We ran B2GP-PLYP-D3(BJ)//ωB97X-D3(BJ) on the gas-phase dipolar dissociation e⁻ + PH₂(CF₃) → PH₂⁻ + CF₃⁺ + e⁻ (remark: not checked against measurements) and found that its 0 K thermochemical threshold energy is 10.93 eV.
When the gas-phase ion-pair formation e⁻ + SiH2MeCl → SiH2Cl⁺ + CH3⁻ + e⁻ is calculated with r²SCAN-D4//ωB97X-D3(BJ) (remark: not checked against measurements), the 0 K thermochemical threshold energy is 11.74 eV.
When gas-phase dissociative attachment (e + C₃F₃ → C₂F + CF₂⁻) (parent molecule: trifluoropropargyl radical) is calculated with B2GP-PLYP-D3(BJ)//ωB97X-D3(BJ) (remark: not checked against measurements), the 0 K thermochemical threshold energy is 3.86 eV.
We ran PBE0-D3(BJ)//ωB97X-D3(BJ) on the ionizing electron–Sb(NH₂) collision yielding NH₂⁺ + Sb + 2e in the gas phase (remark: not checked against measurements; a ground state's spin is unsure) and found that its 0 K thermochemical threshold energy is 13.45 eV.
We ran CCSD(T)//ωB97X-D3(BJ) on electron-attachment-induced dissociation of gaseous TeO into O⁻ and a neutral tellurium atom (remark: not checked against measurements) and found that its 0 K thermochemical threshold energy is 2.28 eV.
We ran PBE0-D3(BJ)//ωB97X-D3(BJ) on dissociative electron capture by gaseous TaO₂ to give TaO + O⁻ (remark: not checked against measurements) and found that its 0 K thermochemical threshold energy is 5.43 eV.
When the gas-phase dissociative ionization e⁻ + PCl2(NHtBu) → PCl2 + NHtBu⁺ (rearranged) + 2 e⁻ is calculated with ωB97M-V//ωB97X-D3(BJ) (remark: not checked against measurements), the 0 K thermochemical threshold energy is 8.26 eV.
We ran PBE0-D3(BJ)//ωB97X-D3(BJ) on the gas-phase dissociative electron attachment e⁻ + 4-MeC6H4NH2 → C7H7 (SMILES Cc1cc[c]cc1) + NH2⁻ (parent molecule: 4-methylaniline) (remark: not checked against measurements) and found that its 0 K thermochemical threshold energy is 3.88 eV.
We ran B2GP-PLYP-D3(BJ)//ωB97X-D3(BJ) on the gas-phase electron-impact dissociative ionization e + TeHCl → TeH⁺ + Cl + 2e (remark: not checked against measurements) and found that its 0 K thermochemical threshold energy is 11.39 eV.
When the gas-phase dissociative electron attachment e⁻ + AlMe2(dmp) → AlMe2⁻ + dmp (dmp: 3-dimethylaminopropyl) is calculated with B2GP-PLYP-D3(BJ)//ωB97X-D3(BJ) (remark: not checked against measurements), the 0 K thermochemical threshold energy is 3.55 eV.
When the gas-phase dissociative ionization e⁻ + PMe2(SMe) → PMe(SMe)⁺ + CH3 + 2 e⁻ is calculated with ωB97M-V//ωB97X-D3(BJ) (remark: not checked against measurements), the 0 K thermochemical threshold energy is 9.95 eV.
We ran PBE0-D3(BJ)//ωB97X-D3(BJ) on the gas-phase dissociative ionization e⁻ + Ru(MeCp)2 → Ru(MeCp) + MeCp⁺ + 2 e⁻ (remark: not checked against measurements; a ground state's spin is unsure) and found that its 0 K thermochemical threshold energy is 13.73 eV.
We ran ωB97M-V//ωB97X-D3(BJ) on the gas-phase dissociative electron attachment e⁻ + HfCl4(PH3) → HfCl3(PH3) + Cl⁻ (remark: not checked against measurements) and found that its 0 K thermochemical threshold energy is 1.50 eV.
We ran B2GP-PLYP-D3(BJ)//ωB97X-D3(BJ) on the gas-phase dissociative electron attachment e⁻ + InH2(OiPr) → InH2 + OiPr⁻ (remark: not checked against measurements) and found that its 0 K thermochemical threshold energy is 1.71 eV.
We ran ωB97M-V//ωB97X-D3(BJ) on dissociative electron capture by gaseous AsH₂(SiH₃) to give AsH(SiH₃) + H⁻ (remark: not checked against measurements) and found that its 0 K thermochemical threshold energy is 2.31 eV.
When Br⁺ fragment ion production via e⁻ + SFBr → SF + Br⁺ + 2e⁻ in the gas phase is calculated with r²SCAN-D4//ωB97X-D3(BJ) (remark: not checked against measurements), the 0 K thermochemical threshold energy is 14.20 eV.
When the gas-phase dissociative electron attachment e⁻ + SnCl2(NMe2)2 → SnCl2(NMe2) + NMe2⁻ is calculated with ωB97M-V//ωB97X-D3(BJ) (remark: not checked against measurements), the 0 K thermochemical threshold energy is 1.67 eV.
When the O-loss channel forming RuOBr⁻ in DEA to gaseous RuO₂Br is calculated with CCSD(T)//ωB97X-D3(BJ) (remark: not checked against measurements; a large triples correction), the 0 K thermochemical threshold energy is 2.70 eV.
We ran ωB97M-V//ωB97X-D3(BJ) on the gas-phase dissociative electron attachment e⁻ + MoCl4(NMe2) → MoCl4 + NMe2⁻ (remark: not checked against measurements) and found that its 0 K thermochemical threshold energy is 1.17 eV.
When the gas-phase dissociative ionization e⁻ + GaH2Br → GaH2⁺ + Br + 2 e⁻ is calculated with B2GP-PLYP-D3(BJ)//ωB97X-D3(BJ) (remark: not checked against measurements), the 0 K thermochemical threshold energy is 10.93 eV.
We ran ωB97M-V//ωB97X-D3(BJ) on the gas-phase ion-pair process e⁻ + AsO₂(OH) → AsO₂⁺ + OH⁻ + e⁻ (remark: not checked against measurements) and found that its 0 K thermochemical threshold energy is 11.92 eV.
We ran CCSD(T)//ωB97X-D3(BJ) on the gas-phase ion-pair formation e⁻ + Si(NMe2)(OMe) → Si(NMe2)⁺ + OCH3⁻ + e⁻ (remark: not checked against measurements) and found that its 0 K thermochemical threshold energy is 9.47 eV.
We ran r²SCAN-D4//ωB97X-D3(BJ) on the gas-phase dissociative electron attachment e⁻ + GeH3(SiMe3) → GeH3⁻ + SiMe3 (remark: not checked against measurements) and found that its 0 K thermochemical threshold energy is 1.48 eV.
We ran PBE0-D3(BJ)//ωB97X-D3(BJ) on the gas-phase dissociative ionization e⁻ + LaH(OMe)2 → LaH(OMe)⁺ + OCH3 + 2 e⁻ (remark: not checked against measurements) and found that its 0 K thermochemical threshold energy is 9.74 eV.